We ran r2SCAN on Y2RuCo3 (No. 166) (remark: without LO-TO splitting) and found that its highest Γ-point phonon frequency is 260 cm⁻¹.

We ran PBEsol on Na2SrS2 (No. 164) (on the lattice of Na2BaS2) and found that its calculated lowest direct bandgap is 2.503 eV.

When AuGaSTe (No. 9) is calculated with OFR2, the formation enthalpy is -0.34 eV per atom.

When NbCoNiAl (No. 216) (-1% uniaxial strain along [111]) is calculated with r2SCAN, the magnetic moment per atom is 0.41 μB per atom.

When Ba3S2Se (P-3m1) (on the lattice of Pb3S2Se) is calculated with HSE06, the calculated lowest direct bandgap is 2.510 eV.

When VSi2I6 (No. 12) is calculated with LC-ωPBE, the maximum local spin moment is 2.815 μ_B.

When In4AsP3 (No. 221) (+2% uniaxial strain along [110], other dimensions held) is calculated with r2SCAN, the average nearest-neighbor distance is 2.773 angstrom, the d_min(In–first shell) is 2.773 angstrom and the longest In–X distance (X = first-shell neighbor) is 2.801 angstrom.

We ran r2SCAN+D3(BJ) on Cu2TeBr6 (No. 148) and found that its calculated lowest direct bandgap is 1.441 eV.

When BaNbP2O8 (C2/m) is calculated with optB86b-vdW (remark: doubtful: it includes the strain energy of another functional's geometry), the formation enthalpy is -2.69 eV per atom.

When LaZnPO (R-3m) (-4.5% uniaxial strain along [11-20]) is calculated with PBEsol, the strain-induced change in total energy is 17.74 meV/atom and the uniaxial tensile stress (negative in compression) is -7.023 GPa.

When Sn2Ge3Se6 (No. 5) is calculated with r2SCAN, the mean atomic volume is 25.5 Å3/atom.

When SnB2O3H2 (No. 157) (on the lattice of SnB2O3F2) is calculated with RS-DDH+SOC, the calculated lowest direct bandgap is 5.799 eV.